DFT-PBEsol run on lithium orthothiostannate (Li4SnS4) in C2/c finished: density = 2.70 g/cm³ [expt.: Li4SnS4 (orthorhombic, Pnma): density = 2.552 g/cm³ (X-ray density)]
DFT-PBE run on AuCsHg in Imm2 finished: density = 8.54 g/cm³, energy above the lowest-energy combination of other phases = 55 meV atom⁻¹, energy of cohesion = 1.54 eV per atom